DFT results

r²SCAN run on Ti2Ta2NbB6 [Cmmm] finished: average Bader volume of Ti = 9.1 Å3, average Bader volume of Ta = 13.8 Å3, average Bader volume of Nb = 11.4 Å3, average Bader volume of B = 9.5 Å3
r2SCAN+rVV10 run on Ni2AsTe2 [P63/mmc] finished: unscreened intraband plasma energy = 4.27 eV, minimum principal-axis bare plasma energy ħω_p,min = 2.35 eV, lowest plasmon energy ħω_pl = 18.65 eV, plasmonic quality factor −ε1/ε2 at 633 nm = 0.22, solar absorptance of an opaque sample = 39 %, T_lum (film thickness 10 nm) = 21 %